Calculated properties

| compound | space group | method | r2SCAN gap without SOC [eV] | measured |
|---|---|---|---|---|
| Hf1 O4 Sr2 | I41/acd, tetragonal | DFT (r2SCAN) | 4.68 | - |
| Au1 Br3 Ce4 N4 | Amm2, orthorhombic | DFT (r2SCAN) | 1.30 | - |
| Bi2 Ge1 Te4 | R-3m, rhombohedral | DFT (r2SCAN) | 0.81 | band gap 0.18 eV |
| Ra3Hf2O7 | I4/mmm | DFT (r2SCAN) | 4.14 | - |
| Ba1 In4 Se7 | Pmn21, orthorhombic | DFT (r2SCAN) | 1.69 | - |
| C2HN3PbS | Pbca, orthorhombic | DFT (r2SCAN) | 2.60 | - |
| Bi1 Cl8 K1 Pb2 | P2/m, monoclinic | DFT (r2SCAN) | 3.28 | - |
| Br1 Cl5 Li6 | C2/m, monoclinic | DFT (r2SCAN) | 6.75 | - |
| As1 Ca2 O7 P1 | Cm, monoclinic | DFT (r2SCAN) | 4.99 | - |
| Li2 Na1 S6 Sc3 | C2/m, monoclinic | DFT (r2SCAN) | 1.95 | - |
| Cs1 F6 K1 Si1 | P312, trigonal | DFT (r2SCAN) | 7.20 | - |
| F8 Na5 Tl1 | I-4, tetragonal | DFT (r2SCAN) | 3.88 | - |
| Ca2 N3 Nb1 | C2/c, monoclinic | DFT (r2SCAN) | 1.24 | - |
| In2 S5 Te1 | P1, triclinic | DFT (r2SCAN) | 2.02 | - |
| C17H14N2O3 | P-1 | DFT (r2SCAN) | 2.16 | - |
| Pt2 Sc1 Sn2 Ta1 | Pmn21, orthorhombic | DFT (r2SCAN) | 0.79 | - |
| barium zincate (BaZnO2) | Pnma, orthorhombic | DFT (r2SCAN) | 2.89 | - |
| C5H9LiO2 | P21/c, monoclinic | DFT (r2SCAN) | 5.72 | - |
| C11H16O8 | P21, monoclinic | DFT (r2SCAN) | 2.95 | - |
| KPbInF6 | Imma | DFT (r2SCAN) | 4.16 | - |
| As2 K4 O5 | Cm, monoclinic | DFT (r2SCAN) | 3.85 | - |
| LaAgMo2O8 | P-3m1 | DFT (r2SCAN) | 3.55 | - |
| Ca2 F2 Te1 | I4/mmm, tetragonal | DFT (r2SCAN) | 2.03 | - |
| tin(II) sulfide (SnS) | R3m, rhombohedral | DFT (r2SCAN) | 0.23 | SnS (Pnma): band gap 1.08 eV (300 K, optical absorption) |